DFT results

Cu2Ge in #129, neutral Ge self-interstitial (Ge_i), 24-site supercell, μ_Cu at the Cu-rich limit
functional: HSE06
remark: doubtful: it includes the strain energy of another functional's geometry
E_f: 1.04 eV